DFT results

When Sc3Hg4Si in Immm is calculated with r²SCAN, the net moment is 0.00 μB per atom.

We ran r²SCAN on V3PS3 in P63/m and found that its net moment is 0.00 μB per atom.

When Na2PtBe in P63/mmc is calculated with r2SCAN+rVV10, the net moment is 0.00 μB per atom.

When LaRh2SnSi in P4/nmm is calculated with r²SCAN, the net moment is 0.00 μB per atom.